crystal & case & theory & remark & ΔrS(298 K, 1 bar) [J/(mol K)] & change in zero-point energy on reaction [kJ/mol] \\
\hline
vapor-phase ligand metathesis of WF6 with SiH2Cl2 giving WHF5 and SiHCl2F & - & ωB97X-D3(BJ) & - & 41.3 & -0.1 \\
gas-phase oxygen transfer Ru(C2H5)Cp(CO) + N2O → RuO(C2H5)Cp(CO) + N2 & - & ωB97X-D3(BJ) & - & 18.2 & -6.0 \\
insertion reaction WCl5 + SiCl2 → W(SiCl3)Cl4 in the gas phase & - & ωB97X-D3(BJ) & - & -174.3 & 7.0 \\
gas-phase conversion of BCl3 to BCl2OOH via protonolysis by H2O2 with release of HCl & - & ωB97X-D3(BJ) & - & -6.3 & -7.6 \\
vapor-phase abstraction reaction of MoF6 with hydrogen atoms producing MoF5 and HF & - & ωB97X-D3(BJ) & - & 72.6 & 15.2 \\
the gas-phase abstraction SiH3I + H → SiH3 + HI & - & ωB97X-D3(BJ) & - & 38.4 & 3.1 \\
gas-phase reaction MoOCl4 + SiH(OSiH3)3 → MoH(OSi(OSiH3)3)Cl4 & second reactant: a molecular model of a hydride; surface modeled: silica & ωB97X-D3(BJ) (ωB97X-V for some structures) & a species has a lower, rearranged form & -170.4 & 2.6 \\
gas-phase reaction HfCpCl3 + SiF(OH)(OSiH3)2 → Hf(OSiF(OSiH3)2)Cl3 + CpH & second reactant: a molecular model of a silanol beside a fluoride; surface modeled: silica & ωB97X-D3(BJ) & - & -36.1 & -1.2 \\
gas-phase reaction WF6 + SiH(OSiH3)3 → WHF5 + SiF(OSiH3)3 & second reactant: a molecular model of a hydride; surface modeled: silica & ωB97X-D3(BJ) & - & 38.4 & -1.5 \\
vapor-phase ligand metathesis of BBr3 with AlH(CH3)2 giving BHBr2 and Al(CH3)2Br & - & ωB97X-D3(BJ) & - & 9.5 & 7.9 \\
gas-phase reaction SiCl3(CH2CH2CH3) + Si(CH3)(OSiH3)3 → SiCl2(CH3)(CH2CH2CH3) + SiCl(OSiH3)3 & second reactant: a molecular model of a methyl; surface modeled: a low-k organosilicate & ωB97X-D3(BJ) & - & 25.1 & -1.3 \\
gas-phase ligand exchange Rh(C2H4)2(acac) + AlH3 → RhH(C2H4)2 + AlH2(acac) & acac: acetylacetonate & ωB97X-D3(BJ) & - & 40.1 & 3.5 \\
the gas-phase reaction C6H5NH2 + SiH(NH2)3 → H2 + Si(NH2)3(NHC6H5) & second reactant: a molecular model of a hydride on nitride; surface modeled: silicon nitride & ωB97X-D3(BJ) & - & -59.6 & -18.5 \\
vapor-phase ligand metathesis of HfF4 with Al(CH3)2Cl giving HfClF3 and Al(CH3)2F & - & ωB97X-D3(BJ) & - & 13.9 & 0.1 \\
oxidative addition reaction W(CO)5 + SiH2Cl2 → WH(SiHCl2)(CO)5 in the gas phase & - & ωB97X-D3(BJ) & the bond is only partly broken in the product & -166.5 & 3.1 \\
bimolecular gas-phase addition step HCl + MoO2Cl2 → MoO(OH)Cl3 & - & ωB97X-D3(BJ) & - & -133.1 & 12.0 \\